## the aqueous cleavage of the Si-Ge bond of Si(OH)2-Ge on an edge of a ten-atom cage cut from silicon and capped with H, as on a (100) face, with Si elsewhere (a cluster model of SiGe) by water, 3 further explicit waters, in pure water, associative path
PBE0-D3(BJ)/SMD//B3LYP-D4 results
remark: this method missed its lab check
relative Gibbs energy of the pre-reactive complex (25 °C, separated reactants as zero): 2.7 kJ mol⁻¹
first transition-state free energy referenced to the reactants at infinite separation (silicon–oxygen bond formation, 25 °C): 50.3 kJ mol⁻¹
ΔG of the first intermediate (adduct) vs. separated reactants at 25 °C: 44.6 kJ mol⁻¹
free-energy change from the separated reactants to the second transition state (Si–Ge bond scission accompanied by hydrogen transfer) at 25 °C: 48.3 kJ mol⁻¹
Gibbs energy of the 2nd intermediate with respect to the infinitely separated reactants at 25 °C (bond ruptured, new group attached to the centre): 41.3 kJ mol⁻¹
G_rel of the 3rd TS (2 H transfers, T = 25 °C, separated reactants as reference): 41.7 kJ mol⁻¹

## Br₂-induced Ge–Ge bond oxidation in a GeH₂(GeH₃)-GeH₃ cluster modeling elemental Ge under aqueous conditions, +3 explicit H2O, 1 M etchant, 1-step oxidation
ωB97M-V/C-PCM//B3LYP-D4 results
remark: this method missed its lab check
relative Gibbs energy of the pre-reactive complex (25 °C, separated reactants as zero): 78.3 kJ mol⁻¹
activation Gibbs energy ΔG‡ with respect to separated reactants, 2 Ge–Br bonds forming as Ge–Ge and Br–Br bonds break, 25 °C: 130.5 kJ mol⁻¹
free energy of the product complex with respect to the isolated reactants at 25 °C: -183.3 kJ mol⁻¹

## H2O cleavage of the Si–O bond of Si(OH)₂–O within the ring Si(OH)₂O(SiH₂O), a strained SiO₂ model cluster, with NH₃ assistance in aqueous solution, 3 additional explicit H₂O, etchant at 1 mol L⁻¹, associative reaction path
PBE0-D3(BJ)/SMD//B3LYP-D4 results
remark: this method missed its lab check
relative Gibbs energy of the pre-reactive complex (25 °C, separated reactants as zero): -2.0 kJ mol⁻¹
ΔG_TS1 referenced to the separate reactants (Si–O bond making and H transfer, T = 25 °C): 22.6 kJ mol⁻¹
Gibbs free energy change for forming the intermediate adduct from the separated reactants at 25 °C: -27.6 kJ mol⁻¹
Gibbs energy at 25 °C of the second transition state, where the silicon–oxygen bond breaks, referenced to infinitely separated reactants: -20.1 kJ mol⁻¹
free energy of the product complex with respect to the isolated reactants at 25 °C: -87.2 kJ mol⁻¹

## aqueous oxidation of the Si-As bond of SiF3-AsH2 (a cluster model of arsenic-doped silicon) by peracetic acid, explicit solvation by 3 extra waters, 1 molar etchant, oxidation in more than one elementary step
LC-ωPBE-D3(BJ)/SMD//B3LYP-D4 results
remark: this method missed its lab check
relative Gibbs energy of the pre-reactive complex (25 °C, separated reactants as zero): 34.5 kJ mol⁻¹
ΔG_TS1 referenced to the separate reactants (Si–O bond making and H transfer, T = 25 °C): 38.3 kJ mol⁻¹
Gibbs free energy change for forming the intermediate adduct from the separated reactants at 25 °C: 25.4 kJ mol⁻¹
free energy of the second transition state (formation of the As-O bond, cleavage of the Si-As and O-O bonds and hydrogen transfer) with respect to the isolated reactants at 25 °C: 84.5 kJ mol⁻¹
free energy of the product complex with respect to the isolated reactants at 25 °C: -384.1 kJ mol⁻¹